{"compound": "melt-quenched amorphous InGaZnO4 (quench rate 270 K/ps)", "system": "O atom (bonded to 2 In and 1 Ga at 1.82 to 2.21 Å), quenched sample no. 7, free of defects", "method": "LAK on r²SCAN geometries", "remark": "such values missed their lab check; a learned potential made the glass", "¹⁷O C_Q [MHz]": 3.56}